DFT results

1. Au1 Bi2 Sn1 [Pmmn], (100) facet, 7.8 Å film: PBEsol E_vac − EF 4.18 eV
2. Ca3 Mg4 [P63/m], (10-10) facet, 8.1 Å film: r2SCAN+D3(BJ) E_vac − EF 2.84 eV
3. Ag1 Cu1 S6 [C2/m], 2D sheet, 1 layer: rVV10 E_vac − EF 5.23 eV
4. Ag5 Al2 [I4/mmm], (110) facet, 10.8 Å film: HSEsol E_vac − EF 4.48 eV
5. YRhZn, (10-10) film, about 12 Å thick (on the ordered crystal's own axes): HSE06 E_vac − EF 3.04 eV
6. MgY4Zn2Al [R-3m], (10-10) surface, 5.9 Å film: r²SCAN E_vac − EF 3.29 eV
7. C1 N2 Nb6, (10-10)-oriented slab, about 9 Å thick (on the ordered crystal's own axes): PBEsol E_vac − EF 3.63 eV
8. Cu1 Ir2 Sc3 [P4/mmm], (110) facet, 4.4 Å film: PBEsol E_vac − EF 3.63 eV
9. CaRhAsF [P4/nmm], (100) surface, 10.0 Å film: SOGGA E_vac − EF 3.68 eV
10. Zr5Ru4Ni [P4/mmm], (110) surface, 9.1 Å film: HISS E_vac − EF 4.24 eV
11. Al3 Cu1 Ga2 Y3 [P-62m], (10-10) facet, 12.0 Å film: PBEsol E_vac − EF 3.34 eV
12. Ag1 Sn5 [Cmmm], (010) facet, 7.3 Å film: r²SCAN E_vac − EF 4.10 eV